Simulation summary

A Cl atom (in Cl4Ta; bonded to Ta, and to Cu of the surface; one of 3 alike) of the adsorbed product of the step TaCl5 → TaCl4* + Cl* on clean Cu(111) surface (coverage 1.14 per nm²) was studied in RPBE ΔSCF on r²SCAN+rVV10 geometries (remark: not checked against measurements; the product may have lower forms), where its ΔE_B(Cl 2p3/2) + Φ(adsorbate-free surface), relative to the average over 5 Cl bonded to Ta in gaseous TaCl5 equals -2.57 eV.

Within HSE06, an O vacancy with added 2 H near the interface of SiO2 on Si0.5Ge0.5(001) strained to Si (0.3 Å into the Si0.5Ge0.5 from interface 1) (remark: one site in one model) is found to have a total spin magnetisation in charge state +1 of 1 Bohr magnetons and a Hirshfeld spin population of the most spin-polarized atom, Si, charge state +1 of 0.45 Bohr magnetons.

Within HSE06, V_Si decorated with H near the a-SiO2/a-InGaZnO4 interface (1.8 Å into the amorphous SiO2 from interface 1) (remark: one site in one model; the passivant doesn't stay bonded at the defect; includes a wider rearrangement of the stack; its depth differs with its charge; this method missed its lab check) is found to have a +3/+1 CTL referenced to the VBM of amorphous InGaZnO4 of 0.30 eV.

Within r2SCAN, oxygen trapped by the nitrogen vacancy in niobium subnitride (Nb2N) (No. 162) (the lowest of the inequivalent N sites, O next to 6 Nb) (remark: not checked against measurements; includes the vacancy's move to another kind of site) is found to have an E_b of interstitial O to the vacancy (no ZPE, E_b > 0 for attraction) of 1.74 eV and an interstitial O–vacancy binding energy including zero-point energy (positive = attractive) of 1.74 eV.

Within HISS, oxygen vacancy (V_O) in the vicinity of the HfSiO4/Si(001) interface (5.6 Å into the amorphous HfSiO4 from interface 1, the upper (001) face of Si against HfSiO4, at a site bonded to 1 Hf + 1 Si) (remark: one site in one model; not converged with the cell's size; a lower structure may be missing; the same calculation in HSE06 missed its lab check) is found to have a U_eff = E(q+1) + E(q−1) − 2E(q) at q = +1 of -0.22 eV.

A pair made of interstitial H and Zr at the Y position in cubic yttrium sesquioxide (No. 206) (charge -1, spin 1/2, on the Y site with 6 O at a mean 2.28 Å, about C1 symmetry, nucleus: O with 1 Zr at 2.18 Å and 3 Y at 2.25 to 2.30 Å, 2.18 Å from the atom with the most spin) was studied in PBEsol on HSE06 geometries, where its isotropic hyperfine parameter a for ¹⁷O equals -7.70 MHz, its electron–nuclear dipolar coupling constant T for ¹⁷O (A∥ = A_iso + 2T) equals -3.30 MHz, its ¹⁷O NQCC equals -1.06 MHz and its N↑ − N↓ in the atom's Voronoi cell equals 0.056 electrons.

A pair made of an O self-interstitial and Nb at the Zr position in monoclinic zirconium(IV) oxide (No. 14) (charge -2, spin 1/2, about C1 symmetry, nucleus: Nb with 8 O at 2.04 to 2.39 Å, part of the defect and with the most spin) was studied in HSE06, where its N↑ − N↓ in the atom's Voronoi cell equals 0.778 electrons, its PAW-sphere s spin population of the atom equals 0.006 electrons, its p-projected spin magnetization within the atom's PAW sphere equals 0.006 electrons and its d contribution to the site's PAW-sphere spin magnetisation equals 0.757 electrons.

The Sn impurity on the (111) surface of iridium (Ir) (No. 225) (unreconstructed, with the B step (close-packed, with a triangular microfacet), on the vicinal (332) surface with terraces 12.5 Å wide, one Sn per 8.1 Å of step, with Sn as an adatom on the terrace, in an fcc hollow) was studied in PBEsol, where its Δz above the unrelaxed top layer of the terrace equals 2.15 Å and its closest Sn-Ir contact equals 2.70 Å.

Within r²SCAN ΔSCF on HSE06 geometries, a Hf atom (bonded to 5 O at 1.90 to 2.19 Å; 2.1 Å from the defect's centre; 1.7 Å into the monoclinic HfO2 from the interface) at an O vacancy (charge 0; 3.5 Å into the monoclinic HfO2 from the interface) in a stack of monoclinic-phase (001) HfO2 on top of a-SiO2 (remark: atoms' shifts narrowly missed their lab check; one small model of the interface; the frozen core made Hf's shifts 21% too large in test molecules) is found to have a ΔBE (Hf 4f, same atom, with defect minus without) of -0.78 eV.

Within RPBE//rev-vdW-DF2, the reaction Co(acac)3* → Co(acac)2* + acac* on Si-terminated CoSi2(111) precovered with 4.0 Si per nm² (1.49 nm² cell, acac: acetylacetonate) (remark: DFT didn't follow the whole path; the reactant is unbound in this method, so this means little) is found to have an activation energy from the adsorbed reactant of 0.13 eV.

Within r2SCAN, an As vacancy near the pseudomorphic In0.5Al0.5As/In0.5Ga0.5As(001) interface (8.1 Å into the In0.5Al0.5As from interface 2, at a site bonded to 2 Al + 2 In) (remark: one site in one model; shallow levels aren't counted) is found to have a lowest-energy charge state over the entire In0.5Ga0.5As bandgap of 1 e.

A pair made of interstitial H and substitutional S in cubic diamond (carbon) (charge 0, spin 1/2, about Cs symmetry, nucleus: C with 4 C at 1.52 to 1.57 Å, 2.48 Å from the atom with the most spin, mean of 2 alike) was studied in PBEsol on HSE06 geometries, where its isotropic ¹³C hyperfine coupling constant equals 62.0 MHz, its ¹³C anisotropic hyperfine parameter b (A∥ = a + 2b) equals 0.85 MHz and its N↑ − N↓ in the atom's Voronoi cell equals 0.026 electrons.